monoclinic Mn2Pt3Ni3La4Si8 [C2] by HSE06 => computed band gap 0.00 eV